DFT results

[derived from first-order quasi-harmonic phonons in HSE06 (with r2SCAN's k-mesh correction)] Si3PON5 in P1: thermoelastic relaxation strength at 300 K by HSE06 = 0.19 parts per thousand
[r2SCAN] HfAl2Mn2ON4 in No. 166: net moment = 0.00 μB per atom
[r2SCAN] Zr3S4 in No. 65, (2 0 1) surface: surface energy = 0.61 J/m²
[r2SCAN+rVV10] Al2Ca3SrGe2O12 in No. 160: volume = 10.4 Å³ per atom